We ran DFT-PBEsol on a (10-10)-oriented NiAs-type SnCu surface (space group P6_3/mmc) (slab thickness = 7.1 Å) and found that its surface energy is 0.99 J/m².